First-principles data

Crystal  Symmetry  Method  Result
bromine (Br)  Cmce, #64  r²SCAN+rVV10  mean Bader atomic volume of bromine 30.5 Å3
BaIn2Bi  P4/mmm, #123  r²SCAN+rVV10  mean Bader atomic volume of barium 26.6 Å3; mean Bader atomic volume of indium 30.9 Å3; mean Bader atomic volume of bismuth 38.7 Å3
Ca8P5Br  I-4, #82  r²SCAN  mean Bader atomic volume of calcium 14.4 Å3; mean Bader atomic volume of phosphorus 37.9 Å3; mean Bader atomic volume of bromine 34.6 Å3
Cs2PdICl3  Amm2  r²SCAN+rVV10  mean Bader atomic volume of cesium 37.7 Å3; mean Bader atomic volume of palladium 24.8 Å3; mean Bader atomic volume of iodine 49.9 Å3; mean Bader atomic volume of chlorine 32.1 Å3
LaMn3Sc4O12  Im-3  r²SCAN+U  mean Bader atomic volume of lanthanum 17.4 Å3; mean Bader atomic volume of manganese 9.5 Å3; mean Bader atomic volume of scandium 8.0 Å3; mean Bader atomic volume of oxygen 12.6 Å3
C32H36Al2Cl2CrN2S2  P-1, #2  r²SCAN+rVV10  mean Bader atomic volume of nitrogen 11.5 Å3; mean Bader atomic volume of hydrogen 7.0 Å3; mean Bader atomic volume of chromium 12.5 Å3; mean Bader atomic volume of aluminum 5.1 Å3; mean Bader atomic volume of carbon 10.9 Å3; mean Bader atomic volume of sulfur 24.7 Å3
CaCu2Ga3  P6/mmm, #191  r²SCAN  mean Bader atomic volume of calcium 13.8 Å3; mean Bader atomic volume of copper 15.3 Å3; mean Bader atomic volume of gallium 18.3 Å3
K2PtC2  P-3m1, #164  r²SCAN  mean Bader atomic volume of potassium 22.9 Å3; mean Bader atomic volume of platinum 37.5 Å3; mean Bader atomic volume of carbon 17.2 Å3
Sc2VFe3  P6_3/mmc, #194  r²SCAN  mean Bader atomic volume of scandium 11.4 Å3; mean Bader atomic volume of vanadium 14.8 Å3; mean Bader atomic volume of iron 18.0 Å3
Ti5Zn2C3  R-3m, #166  r²SCAN  mean Bader atomic volume of titanium 9.6 Å3; mean Bader atomic volume of zinc 21.7 Å3; mean Bader atomic volume of carbon 12.9 Å3
Fe3Ni4  Immm  r²SCAN  mean Bader atomic volume of iron 10.6 Å3; mean Bader atomic volume of nickel 11.5 Å3
BaSn3S4  Cmcm, #63  r²SCAN+rVV10  mean Bader atomic volume of barium 27.1 Å3; mean Bader atomic volume of tin 26.0 Å3; mean Bader atomic volume of sulfur 29.8 Å3
YNbC2  Pnma, #62  r²SCAN  mean Bader atomic volume of yttrium 13.4 Å3; mean Bader atomic volume of niobium 12.1 Å3; mean Bader atomic volume of carbon 15.1 Å3
bismuth dioxide (BiO2)  I4_1/amd, #141  r²SCAN  mean Bader atomic volume of bismuth 17.0 Å3; mean Bader atomic volume of oxygen 17.8 Å3
Sc4MgAg3  Pmmm, #47  r²SCAN  mean Bader atomic volume of scandium 13.3 Å3; mean Bader atomic volume of magnesium 12.1 Å3; mean Bader atomic volume of silver 31.6 Å3
Na2CrH2F8  C2/m, #12  r²SCAN+U  mean Bader atomic volume of sodium 8.1 Å3; mean Bader atomic volume of chromium 6.4 Å3; mean Bader atomic volume of hydrogen 0.9 Å3; mean Bader atomic volume of fluorine 14.6 Å3
CaIrSiN  P4/nmm, #129  r²SCAN  mean Bader atomic volume of calcium 13.3 Å3; mean Bader atomic volume of iridium 23.1 Å3; mean Bader atomic volume of silicon 6.4 Å3; mean Bader atomic volume of nitrogen 20.6 Å3
In2Cr2F7  Cmmm  r²SCAN+U  mean Bader atomic volume of indium 19.3 Å3; mean Bader atomic volume of chromium 10.6 Å3; mean Bader atomic volume of fluorine 13.5 Å3
Ti3MoAs4  P-3m1, #164  r²SCAN  mean Bader atomic volume of titanium 10.3 Å3; mean Bader atomic volume of molybdenum 15.4 Å3; mean Bader atomic volume of arsenic 22.9 Å3
Mn2CoRu  P4/mmm, #123  r²SCAN  mean Bader atomic volume of manganese 10.5 Å3; mean Bader atomic volume of cobalt 12.7 Å3; mean Bader atomic volume of ruthenium 16.6 Å3
Zr2PdPt5  Pbam  r²SCAN  mean Bader atomic volume of zirconium 11.6 Å3; mean Bader atomic volume of palladium 15.8 Å3; mean Bader atomic volume of platinum 18.1 Å3
La2Au4Al3Si  P-4m2, #115  r²SCAN  mean Bader atomic volume of lanthanum 22.1 Å3; mean Bader atomic volume of gold 29.5 Å3; mean Bader atomic volume of aluminum 8.8 Å3; mean Bader atomic volume of silicon 16.2 Å3
FrLuCuS3  Cmcm, #63  r²SCAN+rVV10  mean Bader atomic volume of francium 39.1 Å3; mean Bader atomic volume of lutetium 13.5 Å3; mean Bader atomic volume of copper 12.8 Å3; mean Bader atomic volume of sulfur 29.7 Å3
Y3Pd2Pt  P2_1/m, #11  r²SCAN  mean Bader atomic volume of yttrium 15.9 Å3; mean Bader atomic volume of palladium 27.5 Å3; mean Bader atomic volume of platinum 30.5 Å3
Sr2PdAuIn4  Amm2, #38  r²SCAN  mean Bader atomic volume of strontium 19.9 Å3; mean Bader atomic volume of palladium 25.1 Å3; mean Bader atomic volume of gold 28.5 Å3; mean Bader atomic volume of indium 27.1 Å3
C8H6O4  P-1, #2  r²SCAN+rVV10  mean Bader atomic volume of carbon 8.6 Å3; mean Bader atomic volume of hydrogen 5.2 Å3; mean Bader atomic volume of oxygen 15.3 Å3
Hf5MnZn4  P4/mmm, #123  r²SCAN  mean Bader atomic volume of hafnium 16.0 Å3; mean Bader atomic volume of manganese 17.9 Å3; mean Bader atomic volume of zinc 18.7 Å3
ordered AgInTe1.5S0.5  C2, #5  r²SCAN+rVV10  mean Bader atomic volume of silver 24.6 Å3; mean Bader atomic volume of indium 23.2 Å3; mean Bader atomic volume of tellurium 40.8 Å3; mean Bader atomic volume of sulfur 28.6 Å3
C18H16BrS8  P-1  r²SCAN+rVV10  mean Bader atomic volume of carbon 9.8 Å3; mean Bader atomic volume of hydrogen 6.3 Å3; mean Bader atomic volume of sulfur 23.0 Å3; mean Bader atomic volume of bromine 43.5 Å3
PtGe2  P-1  r²SCAN  mean Bader atomic volume of platinum 21.2 Å3; mean Bader atomic volume of germanium 16.3 Å3
RbCdPO4  P2_1/m, #11  r²SCAN  mean Bader atomic volume of rubidium 26.3 Å3; mean Bader atomic volume of cadmium 14.7 Å3; mean Bader atomic volume of phosphorus 2.8 Å3; mean Bader atomic volume of oxygen 16.1 Å3
TlPdF6  P-1, #2  r²SCAN  mean Bader atomic volume of thallium 15.3 Å3; mean Bader atomic volume of palladium 12.1 Å3; mean Bader atomic volume of fluorine 14.3 Å3